Computed values

Calculations on La2PdCuO6 (R-3) ((0001) plane strained biaxially by +2%) with DFT (PBEsol) yield a V/N of 12.3 Å³ per atom.

Calculations on MnCuNi2Al4 (P4/mmm) with hybrid DFT (HSE06) yield a computed band gap of 0.00 eV.

With PET-OMat-S (machine-learned potential), we obtain for PbSn2Te3 (P-3m1) an E_f of -0.33 eV/atom.

Calculations on Sc2Rh4Au2B (I4/mmm) with MS0 (remark: doubtful: it includes the strain energy of another functional's geometry) yield an E_f of -0.77 eV/atom.